Relaxed structures from a DFT study of Si on C's site at the Si core of the Frank partial of vacancy type in SiC (P63mc)

They can include metastable forms and reference structures, such as a clean host or a free molecule. Learned potentials proposed many of the starting structures, and made any amorphous part.

The defect in the dipole's cell (C359Si361, charge +1, net moment 1 μB), relaxed in r2SCAN:
720
Lattice="15.9459 -19.0004 0.0069 16.0182 19.0004 0.1043 0 0 12.3107" pbc="T T T"
Si 21.262 -10.885 0.047
C 15.93 -9.077 0.033
Si 19.468 -8.439 0.049
C 21.249 -8.995 0.054
Si 24.793 -8.04 0.067
C 19.472 -6.552 0.069
C 14.19 -6.49 0.051
Si 15.975 -5.932 0.066
Si 21.225 -5.874 0.07
C 16.022 -4.062 0.099
C 21.233 -4.013 0.083
C 10.705 -3.707 0.068
Si 17.784 -3.441 0.101
Si 12.544 -3.336 0.101
C 17.86 -1.567 0.133
Si 16.12 -0.937 0.15
Si 21.294 -0.931 0.098
C 8.986 2.864 0.122
C 19.468 3.423 0.138
Si 21.219 3.999 0.121
Si 16.019 4.056 0.145
C 10.683 5.604 0.117
Si 7.116 5.746 0.069
C 16.001 5.928 0.119
C 21.259 5.856 0.103
Si 12.45 6.373 0.118
Si 17.759 6.571 0.111
C 7.123 7.654 0.067
C 12.462 8.251 0.098
C 17.761 8.462 0.091
Si 10.654 8.68 0.089
Si 15.985 9.074 0.092
C 10.657 10.564 0.07
C 12.686 -1.511 0.18
Si 10.976 -0.87 0.232
C 16.117 0.929 0.182
C 21.206 0.908 0.205
Si 14.381 1.549 0.201
Si 19.49 1.552 0.177
C 14.284 3.408 0.158
Si 10.728 3.745 0.153
C 11.04 0.918 0.291
Si 9.22 1.024 0.399
Si 6.359 0.23 1.228
C 7.996 -3.317 1.411
Si 4.46 -2.307 1.427
C 4.497 -0.359 1.355
Si 0.813 0.317 1.442
C 16.796 -16.758 1.485
C 18.619 -14.202 1.527
C 13.234 -14.037 1.518
Si 15.043 -13.482 1.525
C 15.039 -11.569 1.549
C 9.719 -11.091 1.525
Si 13.281 -10.82 1.542
C 7.939 -8.381 1.506
Si 11.509 -8.144 1.543
C 6.162 -5.672 1.482
Si 7.967 -5.221 1.467
C 2.631 -2.906 1.456
C 23.954 0.788 1.465
C 6.35 2.285 1.485
Si 2.677 2.877 1.479
Si 20.408 -13.518 1.553
C 20.399 -11.589 1.577
Si 18.605 -10.998 1.565
C 18.593 -9.1 1.582
C 13.26 -8.931 1.558
C 23.921 -8.746 1.603
Si 16.825 -8.459 1.579
Si 22.118 -8.301 1.596
C 16.837 -6.571 1.602
C 22.12 -6.426 1.607
C 11.515 -6.264 1.559
Si 18.602 -5.941 1.61
Si 13.334 -5.832 1.592
Si 23.872 -5.687 1.6
C 18.636 -4.067 1.634
C 13.392 -3.984 1.635
C 23.855 -3.847 1.595
Si 15.175 -3.42 1.644
Si 20.385 -3.412 1.632
Si 9.814 -3.01 1.61
C 29.125 -2.964 1.584
Si 25.494 -2.863 1.593
Si 23.954 -1.053 1.56
C 30.921 -0.322 1.564
Si 27.341 0.032 1.602
Si 27.209 2.29 1.608
Si 29.358 3.031 1.624
Si 8.037 3.308 1.635
Si 23.847 3.815 1.579
C 8.026 5.218 1.62
C 23.912 5.654 1.601
Si 25.728 6.021 1.607
Si 9.772 6.097 1.647
Si 20.402 6.511 1.641
C 9.792 7.981 1.63
Si 7.978 8.374 1.608
C 15.116 8.42 1.634
C 20.41 8.392 1.624
Si 23.982 8.734 1.614
Si 13.322 8.937 1.632
Si 18.647 9.077 1.626
C 13.314 10.838 1.613
C 18.638 10.974 1.61
Si 11.506 11.297 1.606
Si 22.196 11.42 1.606
Si 16.855 11.627 1.609
C 11.494 13.217 1.594
C 16.842 13.548 1.592
Si 13.226 14.065 1.591
Si 18.639 14.17 1.584
Si 14.989 16.733 1.572
C 15.269 -1.556 1.688
C 20.472 -1.546 1.664
Si 13.543 -0.916 1.717
Si 18.713 -0.941 1.677
C 18.694 0.925 1.729
Si 22.142 1.472 1.702
Si 16.951 1.561 1.72
C 11.673 3.32 1.704
C 22.084 3.327 1.654
C 16.885 3.437 1.687
Si 13.401 3.989 1.692
Si 18.626 4.055 1.677
C 13.364 5.84 1.661
C 18.631 5.93 1.652
Si 15.116 6.534 1.654
C 9.946 -1.179 1.8
C 13.563 0.925 1.75
Si 11.823 1.506 1.805
C 8.762 -0.069 2.047
C 7.282 -0.56 2.616
Si 7.18 -2.509 2.906
Si 3.577 0.303 2.929
Si 24.957 1.384 2.87
Si 8.841 -7.843 3.045
C 8.829 -5.947 3.023
Si 5.311 -4.946 3.014
C 5.346 -3.003 2.975
C 1.732 -0.33 2.973
C 3.594 2.236 3.01
Si 5.409 2.908 3.033
C 14.104 -16.711 3.069
Si 15.919 -16.102 3.05
C 15.919 -14.175 3.061
Si 17.72 -13.555 3.072
Si 12.385 -13.288 3.065
C 17.715 -11.638 3.099
C 12.379 -11.38 3.078
Si 15.942 -10.968 3.094
Si 21.262 -10.884 3.124
Si 10.629 -10.561 3.069
C 15.931 -9.075 3.112
C 21.249 -8.994 3.129
C 10.595 -8.674 3.076
Si 14.174 -8.366 3.104
Si 19.468 -8.438 3.127
Si 24.794 -8.038 3.14
C 19.474 -6.551 3.146
C 14.19 -6.49 3.128
C 24.797 -6.162 3.137
Si 15.976 -5.932 3.144
Si 21.228 -5.873 3.149
Si 10.657 -5.569 3.098
Si 26.515 -5.258 3.132
C 10.705 -3.707 3.145
C 26.492 -3.306 3.126
Si 30.044 0.322 3.131
C 5.383 4.871 3.085
Si 7.116 5.747 3.147
C 7.124 7.655 3.144
C 10.658 10.564 3.146
C 21.299 10.85 3.147
Si 14.173 11.541 3.149
Si 19.534 11.586 3.145
C 14.152 13.479 3.135
C 19.527 13.505 3.127
Si 15.933 14.175 3.13
C 15.914 16.105 3.115
Si 17.738 16.744 3.099
C 16.023 -4.062 3.177
C 21.24 -4.01 3.166
Si 17.785 -3.441 3.179
Si 12.544 -3.337 3.178
Si 22.977 -3.345 3.152
Si 28.215 -2.406 3.16
C 17.862 -1.567 3.214
C 23.091 -1.482 3.157
Si 16.122 -0.938 3.227
Si 21.334 -0.931 3.219
C 28.219 -0.405 3.187
C 8.985 2.864 3.199
C 24.609 3.142 3.183
C 14.286 3.408 3.235
C 19.489 3.418 3.215
Si 10.728 3.745 3.23
Si 21.242 3.978 3.204
Si 16.021 4.055 3.221
C 26.583 5.314 3.177
C 10.683 5.604 3.193
C 21.269 5.842 3.175
C 16.001 5.928 3.196
Si 23.058 6.342 3.151
Si 12.45 6.373 3.195
Si 17.759 6.57 3.187
C 23.067 8.212 3.153
C 12.461 8.252 3.175
C 17.761 8.461 3.168
Si 10.654 8.681 3.166
Si 21.311 8.962 3.158
Si 15.985 9.073 3.169
C 15.972 10.975 3.151
C 12.685 -1.512 3.258
Si 10.975 -0.87 3.309
C 16.121 0.927 3.257
C 21.371 0.916 3.298
Si 14.383 1.549 3.277
Si 19.574 1.551 3.258
C 11.039 0.918 3.368
Si 26.444 3.462 3.358
Si 9.219 1.024 3.476
Si 6.359 0.23 4.307
C 4.497 -0.358 4.434
C 25.366 0.434 4.432
Si 7.967 -5.22 4.544
C 7.996 -3.316 4.488
C 2.632 -2.906 4.535
Si 4.461 -2.307 4.505
Si 0.822 0.316 4.534
C 16.811 -16.758 4.577
C 18.621 -14.201 4.607
C 13.234 -14.035 4.595
Si 15.037 -13.486 4.604
Si 20.409 -13.518 4.631
C 15.039 -11.57 4.627
C 9.717 -11.075 4.611
Si 18.606 -10.997 4.644
Si 13.283 -10.819 4.622
C 13.261 -8.93 4.637
C 7.938 -8.378 4.584
Si 11.51 -8.143 4.621
C 11.515 -6.263 4.637
C 6.162 -5.671 4.559
Si 24.227 -1.111 4.6
Si 27.276 0.49 4.633
C 6.351 2.285 4.563
Si 2.683 2.877 4.564
C 20.399 -11.588 4.655
C 18.594 -9.098 4.66
C 23.922 -8.746 4.68
Si 16.826 -8.458 4.657
Si 22.114 -8.308 4.675
C 16.838 -6.57 4.68
C 22.115 -6.439 4.685
Si 18.604 -5.94 4.688
Si 13.334 -5.832 4.67
Si 23.865 -5.72 4.683
C 18.639 -4.066 4.712
C 13.392 -3.984 4.713
C 23.848 -3.903 4.682
Si 15.175 -3.42 4.721
Si 20.386 -3.408 4.711
Si 9.814 -3.01 4.688
Si 25.496 -2.979 4.675
C 29.142 -2.984 4.689
C 20.471 -1.543 4.749
C 30.943 -0.323 4.666
C 27.383 2.533 4.737
Si 29.208 3.034 4.693
Si 8.037 3.308 4.712
Si 23.818 3.831 4.714
C 8.026 5.218 4.698
C 23.911 5.668 4.69
C 13.363 5.839 4.737
C 18.631 5.929 4.726
Si 25.728 6.046 4.719
Si 9.772 6.096 4.724
Si 15.115 6.534 4.73
Si 20.402 6.508 4.713
C 9.792 7.981 4.707
Si 7.978 8.374 4.685
C 15.116 8.42 4.711
C 20.41 8.39 4.698
Si 23.98 8.739 4.695
Si 13.322 8.937 4.71
Si 18.647 9.076 4.702
C 13.314 10.838 4.691
C 18.638 10.974 4.687
Si 11.505 11.297 4.682
Si 22.196 11.422 4.684
Si 16.855 11.626 4.687
C 11.493 13.219 4.668
C 16.843 13.548 4.672
Si 13.23 14.059 4.68
Si 18.64 14.17 4.663
Si 14.998 16.732 4.662
C 15.268 -1.556 4.764
Si 13.542 -0.917 4.793
Si 18.717 -0.94 4.755
C 13.562 0.924 4.824
C 18.717 0.927 4.788
Si 16.964 1.561 4.784
C 11.672 3.32 4.78
C 16.888 3.436 4.76
C 22.056 3.361 4.772
Si 13.401 3.988 4.768
Si 18.63 4.053 4.752
C 9.945 -1.179 4.878
Si 11.823 1.506 4.881
Si 22.192 1.517 4.925
C 8.761 -0.069 5.125
C 7.282 -0.56 5.694
Si 24.494 1.282 5.91
Si 7.18 -2.509 5.984
Si 3.579 0.303 6.011
C 14.053 -16.697 6.114
Si 15.888 -16.1 6.113
C 15.914 -14.175 6.138
Si 17.715 -13.557 6.149
Si 12.377 -13.291 6.139
Si 8.842 -7.84 6.123
C 8.829 -5.945 6.101
Si 5.311 -4.946 6.091
C 5.347 -3.004 6.053
C 1.737 -0.331 6.058
C 3.597 2.235 6.092
Si 5.411 2.908 6.113
C 17.714 -11.639 6.176
C 12.377 -11.38 6.156
Si 15.94 -10.97 6.172
Si 21.262 -10.886 6.202
Si 10.631 -10.554 6.151
C 15.931 -9.076 6.19
C 21.248 -8.998 6.208
C 10.596 -8.669 6.156
Si 14.174 -8.366 6.183
Si 19.469 -8.436 6.205
Si 24.796 -8.046 6.222
C 14.19 -6.489 6.206
C 19.477 -6.548 6.224
C 24.8 -6.175 6.22
Si 15.976 -5.932 6.222
Si 21.232 -5.868 6.226
Si 10.657 -5.568 6.175
Si 26.52 -5.272 6.218
C 21.25 -3.998 6.241
C 10.705 -3.706 6.223
Si 22.99 -3.318 6.211
C 26.494 -3.335 6.213
Si 28.175 -2.361 6.205
C 23.159 -1.411 6.183
C 28.098 -0.282 6.18
Si 29.993 0.347 6.192
C 24.694 3.099 6.191
C 5.383 4.871 6.163
C 26.593 5.257 6.234
Si 7.116 5.746 6.225
Si 23.051 6.348 6.231
C 7.124 7.654 6.222
C 23.063 8.217 6.232
C 17.761 8.461 6.243
Si 10.655 8.679 6.243
Si 21.308 8.964 6.235
Si 15.984 9.073 6.246
C 10.66 10.561 6.224
C 21.298 10.851 6.224
C 15.972 10.974 6.229
Si 14.174 11.539 6.229
Si 19.533 11.587 6.223
C 14.154 13.474 6.218
C 19.528 13.505 6.205
Si 15.934 14.174 6.211
C 15.917 16.104 6.199
Si 17.74 16.743 6.181
C 16.023 -4.062 6.254
Si 17.785 -3.44 6.255
Si 12.543 -3.336 6.256
C 17.86 -1.566 6.287
C 12.684 -1.511 6.334
Si 16.121 -0.937 6.302
Si 21.352 -0.915 6.285
C 16.123 0.928 6.323
Si 14.384 1.549 6.348
Si 19.534 1.552 6.348
C 8.986 2.864 6.276
Si 26.544 3.333 6.253
C 14.283 3.408 6.309
C 19.469 3.422 6.3
Si 10.728 3.745 6.307
Si 21.215 3.997 6.296
Si 16.018 4.055 6.294
C 10.683 5.604 6.271
C 16 5.928 6.27
C 21.257 5.857 6.259
Si 12.45 6.372 6.272
Si 17.757 6.571 6.261
C 12.463 8.25 6.252
Si 10.975 -0.87 6.386
C 11.039 0.918 6.445
C 21.278 0.916 6.412
Si 9.22 1.024 6.553
Si 6.361 0.23 7.385
C 4.501 -0.36 7.513
C 25.257 0.46 7.526
C 16.789 -16.758 7.644
C 6.163 -5.671 7.637
Si 7.967 -5.22 7.622
C 7.997 -3.316 7.566
C 2.635 -2.907 7.613
Si 4.462 -2.308 7.583
Si 0.802 0.318 7.603
C 6.353 2.284 7.641
Si 2.672 2.875 7.637
C 18.617 -14.203 7.684
C 13.227 -14.041 7.671
Si 15.029 -13.49 7.68
Si 20.407 -13.519 7.709
C 15.036 -11.573 7.704
C 20.398 -11.59 7.733
C 9.719 -11.09 7.681
Si 18.605 -10.998 7.721
Si 13.281 -10.821 7.7
C 18.593 -9.098 7.738
C 13.26 -8.931 7.715
Si 16.825 -8.459 7.735
C 7.94 -8.377 7.661
Si 11.511 -8.14 7.699
C 11.515 -6.261 7.715
Si 13.334 -5.831 7.747
C 29.117 -2.948 7.745
Si 24.221 -1.107 7.7
C 30.903 -0.316 7.728
Si 27.189 0.526 7.677
C 27.363 2.517 7.748
Si 23.854 3.805 7.739
C 16.845 13.547 7.749
Si 13.222 14.071 7.749
Si 18.641 14.169 7.741
Si 14.982 16.742 7.732
C 23.92 -8.75 7.758
Si 22.114 -8.308 7.751
C 16.838 -6.57 7.758
C 22.114 -6.439 7.762
Si 18.604 -5.94 7.765
Si 23.862 -5.714 7.756
C 18.639 -4.066 7.788
C 13.392 -3.983 7.79
C 23.84 -3.89 7.752
Si 15.174 -3.419 7.797
Si 20.387 -3.408 7.785
Si 9.815 -3.009 7.766
Si 25.494 -2.978 7.754
C 15.266 -1.555 7.838
C 20.479 -1.547 7.813
Si 18.716 -0.941 7.826
Si 29.189 3.023 7.757
Si 8.038 3.307 7.79
C 16.872 3.437 7.837
C 22.068 3.366 7.83
Si 13.401 3.988 7.845
Si 18.609 4.059 7.827
C 8.027 5.218 7.776
C 23.916 5.653 7.75
C 13.364 5.839 7.815
C 18.622 5.934 7.803
Si 25.738 6.015 7.77
Si 9.773 6.096 7.803
Si 15.116 6.533 7.808
Si 20.39 6.522 7.789
C 9.793 7.98 7.785
Si 7.978 8.371 7.763
C 15.117 8.418 7.789
C 20.404 8.4 7.775
Si 23.983 8.739 7.769
Si 13.323 8.934 7.787
Si 18.643 9.079 7.779
C 13.315 10.832 7.768
C 18.637 10.975 7.765
Si 11.507 11.292 7.762
Si 22.196 11.421 7.761
Si 16.855 11.626 7.765
C 11.495 13.211 7.751
Si 13.541 -0.916 7.87
C 13.562 0.926 7.899
C 18.677 0.924 7.868
Si 16.941 1.561 7.863
C 11.672 3.32 7.858
C 9.947 -1.179 7.956
Si 11.823 1.506 7.957
Si 22.142 1.52 7.999
C 8.763 -0.069 8.203
C 7.284 -0.56 8.772
Si 24.448 1.274 9.012
C 5.347 -3.004 9.132
Si 7.181 -2.509 9.062
C 1.729 -0.332 9.126
Si 3.576 0.302 9.084
C 14.04 -16.699 9.185
Si 15.878 -16.103 9.185
C 15.909 -14.178 9.215
Si 17.712 -13.558 9.226
Si 12.371 -13.297 9.211
C 12.374 -11.385 9.234
Si 15.938 -10.972 9.248
Si 10.629 -10.557 9.22
C 10.596 -8.671 9.23
Si 8.842 -7.841 9.2
C 8.829 -5.945 9.179
Si 5.312 -4.946 9.169
C 28.043 -0.279 9.242
C 3.593 2.234 9.164
Si 5.409 2.907 9.188
C 5.382 4.87 9.24
C 17.712 -11.64 9.253
Si 21.261 -10.887 9.279
C 15.93 -9.077 9.267
C 21.248 -8.998 9.285
Si 14.173 -8.367 9.26
Si 19.469 -8.438 9.282
Si 24.795 -8.046 9.297
C 14.189 -6.49 9.284
C 19.475 -6.549 9.301
C 24.798 -6.175 9.292
Si 15.975 -5.932 9.299
Si 21.23 -5.871 9.303
Si 10.657 -5.568 9.254
Si 26.517 -5.274 9.296
C 16.021 -4.062 9.33
C 21.244 -4.003 9.317
C 10.706 -3.706 9.301
Si 17.782 -3.442 9.331
Si 12.544 -3.335 9.334
Si 22.981 -3.322 9.288
C 26.487 -3.34 9.292
Si 28.159 -2.354 9.275
C 23.138 -1.417 9.263
Si 29.962 0.348 9.261
C 24.674 3.096 9.256
Si 26.527 3.324 9.258
Si 21.196 4.014 9.344
C 26.585 5.249 9.301
C 10.684 5.603 9.349
Si 7.116 5.746 9.302
C 21.25 5.869 9.324
Si 23.046 6.354 9.288
Si 17.756 6.573 9.342
C 7.123 7.653 9.3
C 12.463 8.249 9.331
C 23.061 8.221 9.301
C 17.76 8.463 9.323
Si 10.656 8.678 9.322
Si 21.307 8.966 9.311
Si 15.984 9.073 9.324
C 10.66 10.561 9.303
C 21.297 10.852 9.302
C 15.971 10.974 9.307
Si 14.173 11.539 9.302
Si 19.533 11.587 9.301
C 14.152 13.475 9.285
C 19.528 13.505 9.283
Si 15.933 14.175 9.283
C 15.913 16.105 9.266
Si 17.736 16.743 9.253
C 17.853 -1.568 9.358
C 12.686 -1.511 9.413
Si 16.116 -0.936 9.377
Si 21.334 -0.92 9.357
C 16.109 0.929 9.404
Si 14.376 1.55 9.428
Si 19.495 1.554 9.414
C 8.987 2.864 9.355
C 14.28 3.408 9.389
C 19.454 3.425 9.363
Si 10.729 3.745 9.386
Si 16.014 4.056 9.376
C 15.999 5.929 9.351
Si 12.451 6.371 9.35
Si 10.976 -0.87 9.465
C 11.041 0.918 9.523
C 21.225 0.912 9.47
Si 9.221 1.024 9.631
Si 6.359 0.23 10.462
C 7.997 -3.316 10.644
C 4.497 -0.359 10.588
C 16.797 -16.76 10.711
C 13.222 -14.045 10.748
C 7.938 -8.379 10.738
C 6.162 -5.672 10.715
Si 7.967 -5.221 10.7
C 2.632 -2.906 10.689
Si 4.46 -2.308 10.66
Si 0.805 0.315 10.672
C 25.217 0.456 10.678
C 6.351 2.284 10.718
Si 2.676 2.875 10.709
C 18.618 -14.203 10.76
Si 15.027 -13.492 10.756
Si 20.407 -13.519 10.786
C 15.035 -11.575 10.782
C 20.398 -11.589 10.811
C 9.716 -11.08 10.752
Si 18.605 -10.999 10.798
Si 13.279 -10.824 10.777
C 18.593 -9.1 10.815
C 13.259 -8.933 10.793
C 23.921 -8.747 10.837
Si 16.824 -8.46 10.811
Si 22.114 -8.309 10.828
Si 11.509 -8.144 10.776
C 16.836 -6.571 10.835
C 22.112 -6.441 10.839
C 11.515 -6.264 10.793
Si 18.601 -5.943 10.843
Si 13.334 -5.832 10.825
Si 23.861 -5.72 10.829
C 23.838 -3.903 10.823
Si 9.815 -3.009 10.843
Si 25.484 -2.977 10.828
C 29.128 -2.977 10.799
Si 24.187 -1.121 10.792
C 30.907 -0.323 10.789
Si 27.159 0.512 10.766
C 27.349 2.517 10.765
Si 29.179 3.023 10.824
Si 23.794 3.846 10.767
C 23.901 5.679 10.811
Si 25.725 6.036 10.825
Si 7.978 8.373 10.841
Si 23.979 8.737 10.844
C 13.314 10.837 10.845
C 18.637 10.975 10.843
Si 11.505 11.296 10.842
Si 22.196 11.421 10.839
Si 16.855 11.627 10.842
C 11.491 13.217 10.833
C 16.843 13.548 10.825
Si 13.225 14.061 10.817
Si 18.64 14.169 10.817
Si 14.984 16.733 10.8
C 18.632 -4.07 10.865
C 13.392 -3.983 10.868
Si 15.175 -3.419 10.876
Si 20.377 -3.415 10.859
C 15.269 -1.555 10.919
C 20.448 -1.555 10.876
Si 13.543 -0.916 10.95
Si 18.698 -0.939 10.899
C 18.66 0.927 10.945
Si 16.93 1.562 10.943
Si 8.037 3.307 10.868
C 11.672 3.32 10.937
C 16.876 3.438 10.917
C 22.019 3.394 10.872
Si 13.401 3.988 10.926
Si 18.617 4.059 10.906
C 8.026 5.218 10.854
C 13.364 5.839 10.894
C 18.626 5.933 10.883
Si 9.773 6.096 10.88
Si 15.116 6.534 10.888
Si 20.397 6.516 10.87
C 9.792 7.98 10.863
C 15.116 8.42 10.868
C 20.408 8.396 10.855
Si 13.322 8.937 10.865
Si 18.646 9.078 10.859
C 9.947 -1.179 11.033
C 13.563 0.926 10.982
Si 11.823 1.506 11.037
Si 22.066 1.548 11.01
C 8.763 -0.069 11.281
C 7.282 -0.56 11.849
Si 24.238 1.367 11.988
Si 7.18 -2.51 12.139
C 14.07 -16.71 12.241
Si 5.311 -4.946 12.247
C 5.346 -3.004 12.209
C 1.728 -0.331 12.201
Si 3.575 0.303 12.16
C 3.592 2.235 12.241
Si 26.399 3.4 12.173
Si 15.903 -16.104 12.251
C 15.913 -14.178 12.29
Si 17.716 -13.557 12.302
Si 12.368 -13.304 12.285
C 17.713 -11.64 12.331
C 12.374 -11.39 12.313
Si 15.94 -10.97 12.324
Si 10.628 -10.563 12.298
C 10.595 -8.675 12.309
Si 14.173 -8.367 12.337
Si 8.841 -7.844 12.278
C 8.829 -5.947 12.257
Si 10.657 -5.569 12.331
Si 28.189 -2.404 12.323
C 23.064 -1.478 12.302
C 28.115 -0.4 12.262
Si 29.999 0.327 12.33
Si 5.409 2.907 12.265
C 24.587 3.152 12.268
C 5.382 4.87 12.317
C 15.911 16.105 12.343
Si 17.736 16.743 12.33
C 24.796 -6.164 12.373
Si 26.511 -5.261 12.379
Si 22.965 -3.342 12.353
C 26.481 -3.314 12.372
C 26.569 5.282 12.358
Si 23.053 6.343 12.374
C 23.066 8.213 12.384
Si 21.31 8.962 12.391
C 21.298 10.85 12.38
C 15.972 10.975 12.384
Si 14.173 11.541 12.381
Si 19.533 11.586 12.379
C 14.151 13.479 12.363
C 19.527 13.505 12.36
Si 15.932 14.175 12.361
